Calculated properties

CuAu-I ordered In0.5Ga0.5As, As vacancy complexed with Ga-site Zn, In and Ga in alternate (001) planes (the real alloy is mostly random), charge +2, atom: As with 1 Zn at 2.40 Å, 1 Ga at 2.45 Å and 2 In at 2.61 to 2.64 Å, 2.4 Å from the defect
functional: r2SCAN ΔSCF
remark: such values missed their lab check; one k-point can split like atoms by about 0.3 eV
ΔE_B(As 3d) relative to the perfect crystal: 0.21 eV
initial-state As 3d binding-energy shift with respect to the pristine crystal: 0.18 eV
final-state term of the As 3d CLS (referenced to the defect-free bulk): 0.03 eV

cubic gallium arsenide, Ga-site Be complexed with As on the Ga site, charge -1, atom: As with 4 As at 2.57 to 2.64 Å, part of the defect
functional: r2SCAN ΔSCF
remark: such values missed their lab check; one k-point can split like atoms by about 0.3 eV
ΔE_B(As 3d) relative to the perfect crystal: 0.49 eV
initial-state As 3d binding-energy shift with respect to the pristine crystal: 0.64 eV
final-state term of the As 3d CLS (referenced to the defect-free bulk): -0.15 eV

4H-silicon carbide, Si-site Sc complexed with Si-site As, 4H polytype, charge 0, on the Si site with 4 C at 1.89 to 1.90 Å and the Si site with 4 C at 1.88 to 1.89 Å, atom: As with 4 C at 1.88 to 1.94 Å, part of the defect
functional: PBEsol ΔSCF on r2SCAN geometries
remark: such values missed their lab check
As 3d core-level shift with respect to As_Si in the +1 charge state: -0.45 eV